Compound  Space group  Case  Functional  Remark  Calculated energy band gap [eV]  measured
TiWAl  Cmcm, #63  -  PBEsol+DMFT  -  0.00  -
InSn  I4₁/amd, #141  -  HSE06 hybrid DFT  -  0.00  InSn (phase not stated): band gap 0 eV (a metal, no gap)
Ba₂LaRuO₆  P1̄, #2  ε_biax = +1% in the (100) plane  HSE06 hybrid DFT  not the ground state  2.22  -
Ra₂Be₄AsP₃  Amm2, #38  -  HISS  -  1.17  -
In₃Ga₂AlP₂As₄  P1, #1  -  rSCAN  -  1.04  -
TiNiSi₄  R3̄m, #166  -  HSE12s  -  0.00  -
strontium aluminum niobate  I4/m, #87  -  DFT-LDA  -  3.06  -
NbIr₃  P6₃/mmc, #194  in the unit cell of WIr₃  HSE06 hybrid DFT  -  0.00  -
zinc(II) sulfide  P3m1, #156  -  r2SCAN meta-GGA  -  2.74  ZnS (β (cubic)): band gap 3.6 eV (direct)
Cs₂K₂AuCl₃  P4/mmm, #123  -  N12-SX  -  3.90  -
YCu₂GeAs  I4mm, #107  -  r2SCAN meta-GGA  -  0.00  -
Ta₃P₅  Cmcm, #63  ε_biax = +1.5% in the (010) plane  r2SCAN meta-GGA  -  0.00  -
KClF₂  C2/m, #12  -  HSE06 hybrid DFT  -  5.32  -
NiSn₂  Fm3̄m, #225  -  HISS  -  0.00  -
Fe2Al3Ga  C2  +0.5% biaxial strain in the (001) plane  HLE17  -  0.00  -
Al2ZrO5  Cmcm  -  HSE06 hybrid DFT  -  6.49  -
TiMoN2  I41/amd  -  DFT (PBEsol)  -  0.00  -
Be₂CdZnSe₄  P3m1, #156  -  DD-r2SCANH+SOC  -  2.66  -
ScZn₃  P6₃/mmc, #194  in the unit cell of TiZn₃  HSE06 hybrid DFT  -  0.00  -
GeBiSe₃  R3̄, #148  -  r2SCAN+rVV10  -  0.62  -
InAl₆P₇  R3m, #160  -  DFT (PBEsol)  -  0.93  -
Ga₅N₂As₃  I4̄m2, #119  -  WC  -  0.00  -
WPt₅  P6̄2m, #189  3 GPa  r2SCAN meta-GGA  -  0.00  -
Sr2CaZn3  P4/mmm  -  HSE12  -  0.00  -